[optB86b-vdW] α-In2Se3 bilayer with inward-facing fourfold-coordinated sides along the AcBbA BcCaB → AcBbA CaAbC sliding path, 0.5 GPa out-of-plane compression, bottom-to-top site notation, anions capitalized (remark: not checked against measurements; a layer's own planes slip at some shifts, so it may keep its form only by symmetry; sensitive to the choice of valence shells): maximum shear stress along the interlayer sliding path = 414 MPa
[LDA] a bilayer of WSSe (S-W-Se from the bottom) on MoSe2 sliding from AbA BaB to AbA CbC stacking, sites lettered from the bottom, anions in capitals, strained to a common lattice (remark: not checked against measurements): maximum lateral restoring force per unit area for interlayer sliding out of AbA BaB stacking = 735 MPa
[r²SCAN+rVV10] parallel bilayer BN on the sliding pathway with initial state Ab Bc and final state Ab Ca, biaxial strain of +1%, stacking sequence read from the bottom up, capital letters denote anions (remark: not checked against measurements): maximum shear stress along the interlayer sliding path = 292 MPa, 2D elastic tensor component C11 of one layer = 285.6 N/m, 2D elastic tensor component C12 of one layer = 53.1 N/m
[LDA] an antiparallel bilayer of SnS2 on H-MoTe2 sliding from AbA BaC to AbA CbA stacking, sites lettered from the bottom, anions in capitals, strained to a common lattice (remark: not checked against measurements): maximum lateral restoring force per unit area for interlayer sliding out of AbA BaC stacking = 739 MPa